According to r²SCAN, Zr$_{2}$CuGa$_{8}$ (No. 123) has an incompressibility of 101 GPa.